[PBEsol ΔSCF on r²SCAN+rVV10 geometries] hydroxylated wurtzite ZnO(0001), with 5.6 bridging OH per nm², surface Zn atom (bonded to 3 O, and to N of the adsorbate; 1.2 Å below the adsorbate-free surface's top heavy atom; one of 2 alike) beside the adsorbed product of the step O-H* + Hf(NMe2)4 → O-Hf(NMe2)3* + HNMe2, coverage 0.92 per nm² (remark: its lab check passed, but had no case like this; the slab has an unscreened polarization field; the slab's own field lowers the top's lines by roughly 0.2 eV against the substrate's; the product may have lower forms): Zn 2p3/2 binding energy shift relative to the substrate peak = 0.03 eV